According to HSE06 with spin–orbit coupling, electrons in Li2PbO3 (C2/c) has a highest power factor over relaxation time (300 K) of 2.6 ×10¹⁰ W/(m K² s), a highest power factor over relaxation time (600 K) of 7.1 ×10¹⁰ W/(m K² s) and a highest power factor over relaxation time (900 K) of 13 ×10¹⁰ W/(m K² s).
At the r²SCAN+rVV10 level, double perovskite cesium sodium lanthanum chloride shows an energy above hull of 17 meV/atom, a cohesive energy of 4.01 eV/atom and a density of 3.29 g/cm³. Measurements on Cs2NaLaCl6 (elpasolite, Fm-3m) find a density of 3.26 g/cm³ (single crystal, Ce-doped).
According to r²SCAN+rVV10, Mo2CrSe2S4 (No. 160) has a rms displacement at 298 K (Cr, c) of 0.092 Å, a rms displacement at 298 K (Cr, perpendicular to c) of 0.075 Å, a rms displacement at 298 K (Mo, c) of 0.079 Å, a rms displacement at 298 K (Mo, perpendicular to c) of 0.059 Å, a rms displacement at 298 K (Se, c) of 0.092 Å and a rms displacement at 298 K (Se, perpendicular to c) of 0.083 Å.
At the DFT-r2SCAN level, Hf2AgTeO8 (No. 65) (at 600 K) shows a frequency below which heat is carried (50%) of 76 cm-1 and a frequency below which heat is carried (90%) of 239 cm-1.
At the HSE06 with spin–orbit coupling level, holes in the valence band of PdZrSi (No. 62) shows a Seebeck coefficient at 300 K (doping 1e+18 per cm³) of -9 μV/K, a Seebeck coefficient at 300 K (doping 1e+19 per cm³) of -7 μV/K, a Seebeck coefficient at 300 K (doping 1e+20 per cm³) of 8 μV/K and a Seebeck coefficient at 300 K (doping 1e+21 per cm³) of 45 μV/K.
According to r²SCAN with spin–orbit coupling, holes in the valence band of BiSrBS4 (No. 12) has a highest power factor over relaxation time (300 K) of 5.6 ×10¹⁰ W/(m K² s), a highest power factor over relaxation time (600 K) of 13 ×10¹⁰ W/(m K² s) and a highest power factor over relaxation time (900 K) of 18 ×10¹⁰ W/(m K² s).
At the DFT-r2SCAN level, SiPN3 (Cc) (remark: signs depend on the cell's orientation) shows a piezoelectric stress coefficient (e11) of 0.01 C/m², a piezoelectric stress coefficient (e12) of -0.04 C/m², a piezoelectric stress coefficient (e13) of 0.01 C/m², a piezoelectric stress coefficient (e15) of 0.09 C/m², a piezoelectric stress coefficient (e24) of -0.34 C/m² and a piezoelectric stress coefficient (e26) of 0.00 C/m².
At the DFT-r2SCAN level, uranium nitride chloride (UNCl) (No. 129) (at 600 K) shows a frequency below which heat is carried in 100 nm grains (50%) of 119 cm-1 and a frequency below which heat is carried in 100 nm grains (90%) of 467 cm-1.
At the r²SCAN+rVV10 level, HfP2S6 (R3) shows a highest phonon frequency of 610 cm-1, a highest longitudinal phonon frequency at gamma of 606 cm-1, a mean phonon frequency of 273 cm-1, a Debye temperature of the mean phonon frequency of 523 K, a widest phonon gap of 107 cm-1 and a zero point energy of 50.7 meV/atom.
At the DFT-r2SCAN level, hexagonal tantalum diboride shows a compliances at 0 K (S11 + S12) of 1.77 1/TPa, a compliances at 0 K (S13) of -0.80 1/TPa and a compliances at 0 K (S33) of 2.93 1/TPa.
According to DFT-r2SCAN, CuPt-ordered AlGaAs2 has a band edge's slope at 300 K (valence edge at a fixed lattice) of 0.18 meV/K, a band edge's zero point shift (valence edge at a fixed lattice) of 30 meV and a band edge's shift at 300 K (valence edge at a fixed lattice) of 67 meV.
According to DFT-r2SCAN, W4Zn3MgO16 (No. 3) (remark: signs depend on the cell's orientation) has a piezoelectric strain coefficient (d14) of -0.2 pC/N, a piezoelectric strain coefficient (d16) of 3.0 pC/N, a piezoelectric strain coefficient (d21) of 0.6 pC/N, a piezoelectric strain coefficient (d22) of -0.8 pC/N, a piezoelectric strain coefficient (d23) of -0.6 pC/N and a piezoelectric strain coefficient (d25) of -0.7 pC/N.